Computed values

At the r2SCAN+rVV10 level, single Pb atom on suspended 1H-MoS2 monolayer with a 21.8° 5-7 tilt grain boundary having S-S bonds (at the transition state for passing through) (remark: the spin state depends on the k-mesh) shows a Hirshfeld moment of Pb of 0.00 μB and a net spin moment of 2 μB.